Calculated properties

| Crystal | Space group | System | Functional | Remark | E_f (unrelaxed) [eV] |
|---|---|---|---|---|---|
| hexagonal Y5Ge3C | P63/mcm | neutral Va_Y, under Y-rich growth conditions, lattice site 4d (1/3, 2/3, 0) | r²SCAN | Another defect let the crystal relax to a form that is 5 meV per atom lower, so the crystal may be unstable, though in a metal so small a gain may come from the sampling of k-points | 3.34 |